Computed values

[r²SCAN] ScPd8Bi2 in Immm: mean imaginary part of the interband dielectric function from 800 to 2500 nm = 39
[r²SCAN] Ba2Rh2Zn in Immm: unscreened Drude plasma frequency ħω_p = 3.51 eV, lowest bare plasma energy over all polarisations = 3.03 eV, lowest plasmon excitation energy = 9.61 eV, solar absorptance of an opaque sample = 48 %, VLT (10 nm film) = 32 %, bandwidth of hyperbolic dispersion = 0.00 eV
[r²SCAN] Ca2Pd3CuSn4 in P-4m2: plasma energy = 5.15 eV, √⟨v_F²⟩ = 7.17 ×10⁵ m/s, λ × ρ0 = 13.7 ×10⁻¹⁶ Ω m², smallest principal plasma frequency = 3.70 eV, largest principal plasma frequency = 5.74 eV, product of bulk resistivity and mean free path (ρ0λ) along the optimal axis = 10.9 ×10⁻¹⁶ Ω m²
[r²SCAN] Sr2Ti2SbAsOF2 in I4mm: electron effective mass m* = 0.60 m₀
[HSE06] NaPmMgBr6 in P-31c (remark: 4f levels left out): theoretical bandgap = 5.1 eV
[r²SCAN] Sc2TeSe in R-3m: L* = 62, CIE a* = 14, CIE b* = 16, C* = 21
[r²SCAN+U] TiTa2O6 in C2/m: shear modulus μ = 99.2 GPa, elastic modulus (E) = 261 GPa, Poisson ratio (ν) = 0.32, ρ_calc = 8.10 g/cc, K = 237 GPa, universal anisotropy factor AU = 1.4
[r²SCAN] Cu3ReBr2F6 in C2/m: average volume per atom = 18 Å^3/atom
[r²SCAN] Sc2RhPtGa4 in Amm2: DOS(EF) (with SOC) = 0.50 per eV per atom
[r²SCAN] TiPt8 in I4/mmm: Bader volume averaged over Ti sites = 8.5 Å3, Bader volume averaged over Pt sites = 16.0 Å3
[r²SCAN] Ba2NpO2(PO4)2 in C2/m: valence-band separation Ev1 − Ev2 within the VBM spin channel = 0.68 eV, energy separation between the spin-up and spin-down valence-band maxima = 0.68 eV
[r²SCAN+rVV10] C15H14FeO4 in Cc: mean Bader effective charge QB of Fe = 0.84 e, mean Bader effective charge QB of H = 0.08 e, mean Bader effective charge QB of C = 0.19 e, mean Bader effective charge QB of O = -1.19 e
[r²SCAN] YPdCu in P-6m2: Re εr at 633 nm wavelength = 0.62, dielectric loss factor ε″ at 633 nm wavelength = 11
[r²SCAN+U+rVV10] CrP5O15 in P2_1/m: saturation magnetic polarisation Js = 0.041 T
[r²SCAN] VIr2Al8 in Immm: bulk modulus = 152 GPa
[r²SCAN] ScAg4 in I4/mmm: L* = 78, CIE a* = -2, CIE b* = 0.00, C* = 2
[r²SCAN+rVV10] Na3TmBr6 in C2 (remark: 4f levels left out): energy above hull (E_hull) = 4 meV/atom, ρ_calc = 4.03 g/cc
[r²SCAN+U] CoFeSb4O12 in Cmmm: theoretical bandgap = 0.1 eV
[r²SCAN] TaFe4Ru in F-43m: plasma energy = 3.43 eV, √⟨v_F²⟩ = 2.77 ×10⁵ m/s, λ × ρ0 = 12.8 ×10⁻¹⁶ Ω m², transport spin polarisation = 16 %
[r²SCAN] PbTiO3 in Imma: principal EFG component Vzz at the Pb site = -1.48 ×10²¹ V/m², Pb-site field-gradient asymmetry parameter = 0.23, principal EFG component Vzz at the Ti site = 0.096 ×10²¹ V/m², Ti-site field-gradient asymmetry parameter = 0.50, magnitude of CQ(Ti) = 0.575 MHz, position of the highest-frequency peak in the titanium NQR spectrum = 0.120 MHz
[r²SCAN] TlPb2InF8 in P2/m: formation enthalpy = -2.5 eV/atom
[r²SCAN+rVV10] C16H14N2O6S2 in P21/c: energy above hull (E_hull) = 266 meV/atom, energy of cohesion = 4.98 eV/atom, ρ_calc = 1.63 g/cc
[r²SCAN] HfZr3Al8 in P3m1: DOS(EF) (with SOC) = 0.29 per eV per atom, SOC-corrected cohesive energy = 4.88 eV/atom
[r²SCAN+rVV10] CsSbBr6 in C2/m: theoretical smallest direct band-gap energy Eg,dir = 1.01 eV, theoretical Eg^SOC = 0.90 eV